First-principles data

tetragonal Ca2IrPd3Sn4 [P-4m2]
functional: DFT-r2SCAN
N(EF) with SOC: 0.42 per eV per atom

orthorhombic ZrTaP [Pnma]
functional: DFT-r2SCAN
N(EF) with SOC: 0.42 per eV per atom
cohesive energy per atom with spin-orbit coupling (SOC): 6.63 eV per atom

tetragonal TaPd5Zn4 [P4/mmm]
functional: DFT-r2SCAN
N(EF) with SOC: 0.34 per eV per atom

Y2Co2Sn [Cmmm]
functional: DFT-r2SCAN
N(EF) with SOC: 0.33 per eV per atom

PtAuGa4 [P4/mmm]
functional: DFT-r2SCAN
N(EF) with SOC: 0.35 per eV per atom

Ba3GaSb2O9 [P-3m1]
functional: DFT-r2SCAN
N(EF) with SOC: 0.05 per eV per atom

orthorhombic Ti2AuZn [Pmmm]
functional: DFT-r2SCAN
N(EF) with SOC: 0.64 per eV per atom

TlMn2OsO8 [Cmmm]
functional: r2SCAN+U
N(EF) with SOC: 0.26 per eV per atom

Sc3Cu2Au [P4/mmm]
functional: DFT-r2SCAN
N(EF) with SOC: 0.65 per eV per atom

rhombohedral Sr3CaAu6Sn4 [R-3m]
functional: DFT-r2SCAN
N(EF) with SOC: 0.36 per eV per atom

monoclinic MnPdAu4 [C2/m]
functional: DFT-r2SCAN
N(EF) with SOC: 0.33 per eV per atom

monoclinic BaPd2Sn3 [C2/m]
functional: DFT-r2SCAN
N(EF) with SOC: 0.41 per eV per atom

rhombohedral Th3Pt4 [R-3]
functional: DFT-r2SCAN
N(EF) with SOC: 0.59 per eV per atom

tetragonal LaBi3 [I4/mmm]
functional: r2SCAN+rVV10
N(EF) with SOC: 0.64 per eV per atom

tetragonal SrIr4P3 [P4/mmm]
functional: DFT-r2SCAN
N(EF) with SOC: 0.33 per eV per atom

hexagonal Hf5ZnSn3 [P63/mcm]
functional: DFT-r2SCAN
N(EF) with SOC: 0.64 per eV per atom

tetragonal Sr2Au4Zn3Ga [P-4m2]
functional: DFT-r2SCAN
N(EF) with SOC: 0.41 per eV per atom

orthorhombic TaWMo4 [Cmmm]
functional: DFT-r2SCAN
N(EF) with SOC: 0.43 per eV per atom

tetragonal BaAg2U2S7 [I4/mmm]
functional: r2SCAN+rVV10
N(EF) with SOC: 0.20 per eV per atom

Hf3Fe5P4 [Pm]
functional: DFT-r2SCAN
N(EF) with SOC: 0.41 per eV per atom
cohesive energy per atom with spin-orbit coupling (SOC): 5.33 eV per atom

Ti3TaPd [C2/m]
functional: DFT-r2SCAN
N(EF) with SOC: 0.81 per eV per atom

cubic MgZrRhPt [F-43m]
functional: DFT-r2SCAN
N(EF) with SOC: 0.65 per eV per atom
cohesive energy per atom with spin-orbit coupling (SOC): 5.33 eV per atom

BaAg2SbSe4 [I222]
functional: r2SCAN+rVV10
N(EF) with SOC: 0.20 per eV per atom

Ca2Pt5Ga4 [Fmmm]
functional: DFT-r2SCAN
N(EF) with SOC: 0.28 per eV per atom